{"compound": "calcium metagermanate wollastonite", "method": "AM05", "remark": "doubtful: it includes the strain energy of another functional's geometry", "enthalpy of formation [eV atom⁻¹]": -2.35, "experimental value": "formation enthalpy = -1285.3 kJ/mol (triclinic, 298 K)"}
{"compound": "orthorhombic In2O3Ti", "space_group": "Pnma, No. 62", "method": "vdW-DF-cx", "remark": "doubtful: it includes the strain energy of another functional's geometry", "enthalpy of formation [eV atom⁻¹]": -2.06}
{"compound": "tetragonal CuO2Zn", "space_group": "P4/mmm, No. 123", "method": "RPA@r2SCAN", "remark": "doubtful: it includes the strain energy of another functional's geometry", "formation energy referenced to the Fm-3m phases of ZnO and CuO [meV/atom]": 16.41}
{"compound": "monoclinic ordered In0.375Al0.625P0.75Sb0.25", "space_group": "Cm, No. 8", "system": "neutral Al vacancy (site 5 of 5), relative to the pure elements, supercell of 48 atoms", "method": "MS1", "remark": "doubtful: it includes the strain energy of another functional's geometry", "E_form [eV]": 4.88}
{"compound": "trigonal Hf2InNi4Zn", "space_group": "P-3m1, No. 164", "method": "PBEsol", "bulk elastic modulus [GPa]": 162}
{"compound": "orthorhombic CaMgPd(010)", "space_group": "Pnma, No. 62", "system": "film thickness 8.6 Å", "method": "r²SCAN", "remark": "doubtful", "density of electronic states g(E) within roughly 0.2 eV on either side of the Fermi level [states/eV per atom]": 0.453}
{"compound": "As2BeK2Rb2", "system": "(11-20) thin film, around 8 Å in thickness, indices relative to the ordered structure's axes, outermost Be exchanged for Zn", "method": "HISS", "calculated bandgap [eV]": 0.92}
{"compound": "Ag3Au8", "system": "(100) thin film, thickness ≈ 13 Å, indexed as {510} in the underlying cubic cell, Hg substituted for the outermost Au", "method": "PBEsol", "density of electronic states g(E) within roughly 0.2 eV on either side of the Fermi level [states/eV per atom]": 0.268}
{"compound": "trigonal Ga2MnRh3(11-20)", "space_group": "P-3m1, No. 164", "system": "film thickness 4.2 Å", "method": "HSE06", "density of electronic states g(E) within roughly 0.2 eV on either side of the Fermi level [states/eV per atom]": 0.341, "spin polarization near the Fermi level [%]": -16.45, "largest local spin magnetic moment μ_spin [Bohr magnetons]": 4.294}
{"compound": "tetragonal B2Mo2V", "space_group": "P4/mbm, No. 127", "method": "r²SCAN", "volume [Å^3/atom]": 10.8}
{"compound": "monoclinic IrPSb(010)", "space_group": "P21/c, No. 14", "system": "film thickness 12.3 Å", "method": "LDA", "calculated lowest direct band-gap energy E_dir [eV]": 0.359}
{"compound": "CoGa2Al6", "space_group": "Immm", "system": "(010) surface, 11.9 Å film", "method": "HSE06", "density of electronic states g(E) within roughly 0.2 eV on either side of the Fermi level [states/eV per atom]": 0.314}
{"compound": "Sr2SnO4", "space_group": "Cmce", "system": "W substituting for Sn, 1 in 4", "method": "AM05", "M_tot per cell [Bohr magnetons]": 1.945, "largest local spin magnetic moment μ_spin [Bohr magnetons]": 1.441}
{"compound": "triclinic Ge6SSe4Te", "space_group": "P1, No. 1", "system": "neutral Ge vacancy (site 4 of 6), relative to the pure elements, supercell of 24 atoms", "method": "r²SCAN", "remark": "doubtful: it includes the strain energy of another functional's geometry", "E_form [eV]": -0.08}
{"compound": "trigonal CHf2N4(11-20)", "space_group": "P-3m1, No. 164", "system": "film thickness 8.8 Å", "method": "HISS+SOC", "VBM depth below vacuum [eV]": 5.96}
{"compound": "trigonal C6Hf4NbTi", "space_group": "P3m1, No. 156", "system": "neutral C vacancy (site 4 of 6), supercell of 48 atoms", "method": "PBEsol", "density of electronic states g(E) within roughly 0.4 eV on either side of the Fermi level [states/eV per atom]": 0.227}
{"compound": "hexagonal AgAl3Ge2Sc3(10-10)", "space_group": "P-62m, No. 189", "system": "film thickness 5.8 Å", "method": "r2SCAN+D3(BJ)", "γ_surf [J/m²]": 1.46}
{"compound": "AsRu6Ti5", "system": "(001) thin film, around 13 Å in thickness, indices relative to the ordered structure's axes, outermost Ti exchanged for Hf", "method": "PBEsol+DMFT", "max. long-lived d moment (PM state) [Bohr magnetons]": 0.064, "maximum equal-time d-shell moment [Bohr magnetons]": 1.540, "quasiparticle mass renormalization": 1.077}
{"compound": "monoclinic AsCuFr", "space_group": "C2/m, No. 12", "method": "r2SCAN+SOC", "density of electronic states g(E) within roughly 0.2 eV on either side of the Fermi level [states/eV per atom]": 0.618}
{"compound": "alpha-rubidium telluride(110)", "space_group": "Pnma, No. 62", "system": "film thickness 9.4 Å", "method": "PET-OMat-S (machine-learned potential)", "γ_surf [J/m²]": 0.16}
{"compound": "Li2FeSiO4", "space_group": "Pmn21", "system": "Cr substituting for Fe, 1 in 4", "method": "r2SCAN+rVV10", "substitution energy E_sub [eV]": -0.43}
{"compound": "VIr2Al8", "space_group": "Immm", "method": "PBEsol", "lowest zone-center optical phonon frequency (negative if imaginary) [cm⁻¹]": 108.7}
{"compound": "orthorhombic lanthanum tantalate", "system": "substitutional Te on the Ta site, 12.5% Te-doped", "method": "PBEsol", "M_tot per cell [Bohr magnetons]": 1, "largest local spin magnetic moment μ_spin [Bohr magnetons]": 0.141}
{"compound": "monoclinic ordered AlP0.8As0.2(010)", "space_group": "Cm, No. 8", "system": "film thickness 7.8 Å", "method": "HSE06", "electron affinity χ [eV]": 4.15}